DFT results

OH/H-terminated AlN(10-10) (one OH on each top-layer Al, one H on each top-layer N), Al atom (bonded to 3 Cl, and to O of the surface) of intact adsorbed AlCl3, at a coverage of 1.08/nm² / r2SCAN+rVV10 (remark: the surface is metastable, as it has a lower form; a bond of the surface opens) / Al-Cl bond length (min): 2.15 Å / maximum Al–Cl bond length: 2.18 Å / Al–O(surf) bond length: 1.70 Å / vertical distance above the highest heavy atom of the adsorbate-free surface: 1.6 Å